Calculated properties

At the PBEsol level, tetragonal WRuO5 in I4mm shows a volume of 16.7 A^3/atom.